Simulation summary

formula & space group & system & method & remark & result \\
\hline
ZnSbI & Cmcm & sheet, 2 layers & TASK & - & electron affinity 3.57 eV \\
Fr$_{2}$TeS$_{2}$ & Cmc2$_{1}$, No. 36 & - & r²SCAN & - & formation energy -0.96 eV/atom \\
magnesium silicide (Mg$_{9}$Si$_{5}$) & P6$_{3}$/m, No. 176 & aluminum substituting for silicon (site 2 of 3), 1 of 10 replaced & r²SCAN & - & density of states within about 0.4 eV of the Fermi level 0.187 states/eV per atom \\
Bi$_{2}$O$_{2}$BrI & - & neutral bismuth-on-iodine antisite defect in a sheet, 24-site supercell & HSE & doubtful: a hybrid seldom loses a moment, so this one has probably kept a false state from its start & theoretical widest gap near the Fermi level 0.984 eV; theoretical gap between filled and empty levels 0.000 eV; net spin moment of the cell 0.000 μB; largest spin moment on one atom 0.000 μB \\
magnesium gallium oxide (Mg$_{3}$Ga$_{2}$O$_{6}$) & R3m, No. 160 & neutral magnesium vacancy (site 1 of 3), 33-site supercell & r²SCAN & - & net spin moment of the cell 2 μB; largest spin moment on one atom 0.654 μB \\
Tl$_{2}$Pt$_{2}$O$_{7}$ pyrochlore & - & germanium substituting for thallium, 1 of 8 replaced & vdW-DF-C09 & doubtful: it includes the strain energy of another functional's geometry & substitution energy -0.30 eV \\
intermetallic ScCu$_{5}$Ga$_{7}$ & Cm, No. 8 & aluminum substituting for gallium (next to 4 Cu, 9 Ga and 1 Sc), 1 of 14 replaced & HSE & - & density of states within about 0.4 eV of the Fermi level 0.217 states/eV per atom \\
intermetallic MgAuZn$_{2}$ & I$\bar{4}$m2, No. 119 & (100)-oriented surface, 8.1 Å thick film & rev-vdW-DF2 & doubtful & work function 4.23 eV \\
ytterbium osmium silicide (YbOs$_{2}$Si$_{2}$) & I4/mmm, No. 139 & gallium substituting for silicon, 1 of 10 replaced & r²SCAN & - & lattice constant a 4.175 Å; lattice constant c 9.653 Å; mean distance from the doped site to its 5 nearest neighbours 2.485 Å; change in volume per atom 0.670 % \\
intermetallic IrSn$_{2}$ & Fm$\bar{3}$m, No. 225 & - & SOGGA & - & density of states within about 0.4 eV of the Fermi level 0.449 states/eV per atom \\
hexagonal MnCoGe & P6$_{3}$/mmc, No. 194 & nickel substituting for cobalt, 1 of 12 replaced & r²SCAN & - & substitution energy -0.38 eV \\
PtPdCu2 & - & (110) film, about 8 Å thick & r²SCAN & - & work function 5.21 eV \\
intermetallic Y$_{4}$CuIn & P2$_{1}$/m, No. 11 & strontium substituting for yttrium (12-fold site), 1 of 16 replaced & HSE & - & substitution energy 0.57 eV \\
lithium lanthanum arsenide (Li$_{3}$LaAs$_{2}$) & - & (10$\bar{1}$0) surface slab, ca. 11 Å thick, outermost lithium exchanged for sodium & MS-PBEl & - & theoretical smallest direct gap 0.334 eV \\
yttrium nitride (Y$_{4}$N$_{3}$) & R$\bar{3}$m, No. 166 & (11$\bar{2}$0)-oriented surface, 6.9 Å thick film & r²SCAN & - & theoretical band gap 0.00 eV \\
Mg8SiSn3 & - & (111) film, about 12 Å thick, with Zn for the outermost Mg & HSE & - & electron affinity 4.34 eV \\
intermetallic Ca$_{3}$AgIn$_{2}$ & P4/mmm, No. 123 & (110)-oriented surface, 5.2 Å thick film & vdW-DF3-opt2 & doubtful: it includes the strain energy of another functional's geometry & surface energy 0.71 J/m2 \\
PdZnIn4 & P4/mmm & (101) surface, 14.8 Å film & r²SCAN & - & work function 4.11 eV \\
uranium molybdenum tungsten boride (U$_{2}$MoWB$_{8}$) & Amm2, No. 38 & - & PBEsol+SOC & doubtful & net magnetic moment 0.06 μB/atom \\
magnesium yttrium telluride (MgY$_{4}$Te$_{5}$) & I4/m, No. 87 & (001)-oriented surface, 9.1 Å thick film & LDA & - & work function 3.00 eV \\
Mg2SnSiN4 & I-42m & - & GGA-PBEsol & - & mean electronic relative permittivity 5.438; long-wavelength refractive index (mean over directions) 2.332 \\
LaCr2P2 & I4/mmm & (101) surface, 7.1 Å film & HSE03 & doubtful & work function 4.11 eV \\
Ba$_{2}$CuAsO & P2$_{1}$/m, No. 11 & - & MACE-MPA-0 (machine-learned potential) & - & bulk modulus 48 GPa \\
intermetallic PtPd$_{8}$Sn$_{2}$ & Immm, No. 71 & - & MACE-MPA-0 (machine-learned potential) & - & volume 16.9 Å³/atom \\